| crystal | symmetry | case | functional | remark | conduction-band effective mass [m_e] |
|---|---|---|---|---|---|
| Al3P2As | P3m1, No. 156 | on the lattice of Ga3P2As | PBE+D3 | - | 0.33 |
| cubic perovskite lanthanum aluminium oxide | - | +1% biaxial strain in the (001) plane, other dimensions held | LAK | - | 0.56 |
| Na2HOI | Pnma | - | PBE+D3(BJ) | - | 0.39 |
| TiWO5 | I4mm, No. 107 | on the lattice of SnWO5 | r²SCAN | doubtful | 0.44 |
| YSc4N5 | C2/m, No. 12 | - | mBJ | doubtful | 0.33 |
| GaBiO4 | P3121, No. 152 | +3% biaxial strain in the (0001) plane | r²SCAN | - | 0.45 |
| AlBN2 | P-3m1, No. 164 | - | PBE+D3(BJ) | - | 0.86 |
| Zn2HfSnO6 | R3, No. 146 | -0.5% uniaxial strain along [0001] | GGA-PBE | - | 0.28 |
| As3InS3Se3 | R3m, No. 160 | - | PBE+D3(BJ) | doubtful: the gap is so narrow that the bands may be inverted | 0.19 |
| MgCdZnO3 | P3m1, No. 156 | +1.5% uniaxial strain along [1-100] | WC | - | 0.19 |
| Cs2AlGaS4 | C2, No. 5 | -1.2% biaxial strain in the (001) plane | GGA-PBEsol | - | 0.37 |
| tin(II) oxide (SnO) | Pmn21, No. 31 | -2% uniaxial strain along [001] | revPBE+D3(BJ) | doubtful: it relaxed to a cell whose proportions differ from the given one's by over 8% | 0.27 |
| 1T-hafnium(IV) sulfide | - | +3% biaxial strain in the (0001) plane, other dimensions held | LDA | - | 0.68 |
| Al3B5N8 | Pmm2, No. 25 | - | r²SCAN | - | 0.66 |
| Sc3InN4 | P21/m, No. 11 | +1.5% uniaxial strain along [100] | r²SCAN | - | 0.45 |
| GeSi5N8 | Pm, No. 6 | - | LAK | - | 0.45 |
| Lu3CuS3Te2 | P-62m, No. 189 | +3% biaxial strain in the (10-10) plane | PBEsol+D3 | - | 0.60 |
| Sr2InNbS6 | Pmm2 | - | GGA-PBEsol | doubtful: the gap is so narrow that the bands may be inverted | 0.74 |
| double perovskite Sr2ZnTeO6 | I4/m, No. 87 | - | PBE+U+D3(BJ) | - | 0.35 |
| CSi2N4 | P21/m, No. 11 | - | GGA-PBE | doubtful | 0.71 |
| Zn5S3SeTe | Imm2, No. 44 | -1.5% biaxial strain in the (001) plane, other dimensions held | LAK | - | 0.19 |
| HgZnPI | Pmm2, No. 25 | +2% biaxial strain in the (001) plane, other dimensions held | mBJ | - | 0.24 |
| Mg6ZnO7 | R-3m, No. 166 | +1% uniaxial strain along [11-20] | GGA-PBEsol | - | 0.41 |
| InGaAl2O6 | R3, No. 146 | - | RPBE | - | 0.29 |